Calculations on tetragonal Rh5TlAl4 in P4/mmm (shear strain of +1.2% between the [100] and [001] directions) with DFT (r2SCAN) yield a density of states within about 0.2 eV of the Fermi energy of 0.256 states/eV per atom, a strain energy Es of 0.257 meV/atom and a τ_shear of 0.501 GPa.
Calculations on Mg3YTe4 in Cmmm with hybrid DFT (HSE06) yield a density of states within about 0.2 eV of the Fermi energy of 0.291 states/eV per atom.
With WC, we obtain for elemental bismuth-I a density of states within about 0.2 eV of the Fermi energy of 0.123 states/eV per atom.
With SCAN, we obtain for tetragonal HfZr4C4O in I4/mmm a density of states within about 0.2 eV of the Fermi energy of 0.176 states/eV per atom.
With r²SCAN+SOC, we obtain for hexagonal Zr2SiC in P63/mmc a density of states within about 0.2 eV of the Fermi energy of 0.361 states/eV per atom.
With OFR2, we obtain for orthorhombic Ta7W in Cmmm a density of states within about 0.2 eV of the Fermi energy of 1.212 states/eV per atom.
Calculations on tetragonal MnNi5In4 in P4/mmm with mBEEF yield a density of states within about 0.2 eV of the Fermi energy of 0.534 states/eV per atom, a degree of spin polarisation around EF of -16.48 % and a maximum local spin moment of 3.822 μ_B.
With hybrid DFT (HSE06), we obtain for rhombohedral Ti2FeN in R-3m a density of states within about 0.2 eV of the Fermi energy of 0.422 states/eV per atom, a degree of spin polarisation around EF of 29.73 % and a maximum local spin moment of 2.758 μ_B.
Calculations on tetragonal Sr2Zn3Al5 in P-4m2 (biaxial ε∥ = +3%, (110) plane) with LAK yield a density of states within about 0.2 eV of the Fermi energy of 0.341 states/eV per atom.
With DFT (r2SCAN), we obtain for tetragonal CrCo4 in I4/m (remark: doubtful) a density of states within about 0.2 eV of the Fermi energy of 1.067 states/eV per atom, a degree of spin polarisation around EF of -59.22 % and a maximum local spin moment of 1.857 μ_B.
With DFT (PBEsol), we obtain for rhombohedral PdAg2Zn2 in R-3m a density of states within about 0.2 eV of the Fermi energy of 0.233 states/eV per atom.
With WC+SOC, we obtain for cubic scandium monophosphide in Fm-3m (in the unit cell of GaP) a density of states within about 0.2 eV of the Fermi energy of 0.134 states/eV per atom.
Calculations on trigonal Rh5Co in P-3m1 ((0001) plane strained biaxially by +1%, remaining dimensions unchanged) with BEEF-vdW yield a density of states within about 0.2 eV of the Fermi energy of 1.339 states/eV per atom, a degree of spin polarisation around EF of -8.97 % and a maximum local spin moment of 1.772 μ_B.
Calculations on tetragonal NiSn2 in I4/mcm with BEEF-vdW yield a density of states within about 0.2 eV of the Fermi energy of 0.459 states/eV per atom.
With DFT (PBEsol), we obtain for orthorhombic Ti3NbCN3 in Amm2 a density of states within about 0.2 eV of the Fermi energy of 0.349 states/eV per atom, a Hill shear modulus of 196.3 GPa, a polycrystalline Young's modulus (Hill) of 483.3 GPa, a ν (Hill average) of 0.231, a longitudinal wave speed cL in a polycrystal of 9.528 km s⁻¹ and an aggregate shear-wave velocity VS of 5.636 km s⁻¹.
With hybrid DFT (HSE06), we obtain for hexagonal Pt2Si3 in P63/mmc (biaxial ε∥ = +3%, (10-10) plane) a density of states within about 0.2 eV of the Fermi energy of 0.230 states/eV per atom.